Calculated properties

* rock-salt EuTe (Fm-3m): PBE formation enthalpy -1.69 eV atom⁻¹; vs experiment: formation enthalpy -389.9 kJ/mol (rock-salt, 298 K)